First-principles data

Within transition-state theory on HSE06-D3(BJ)//r2SCAN+rVV10 with a ωB97M-V cluster correction, the etch step (*Ge)2(*SiF)SiF + HF(g) → (*Ge)(*SiF)SiF2 + *GeH (HF breaking the Si-Ge back bond; Ge in place of two of the site's Si neighbours) on silicon (100) surface in the 2×1 reconstruction with one fluorine atom at each end of every dimer (periodic slab with a lateral area of 1.18 nm²) (remark: r2SCAN+rVV10 missed its lab check on barriers) is found to have a log10 of the forward rate per vacant site (s⁻¹) from the gas at a reactant partial pressure of 1 Torr and 25 °C of -17.9, a log10 of the forward rate per vacant site (s⁻¹) from the gas at a reactant partial pressure of 1 Torr and 250 °C of -9.0, a log10 of the forward rate per vacant site (s⁻¹) from the gas at a reactant partial pressure of 1 Torr and 600 °C of -4.2, a log10 of the rate constant in s⁻¹ for reaction from the adsorbed state at 25 °C of -13.6, a log10 of the rate constant in s⁻¹ for reaction from the adsorbed state at 250 °C of -2.7 and a log10 of the rate constant in s⁻¹ for reaction from the adsorbed state at 600 °C of 3.1.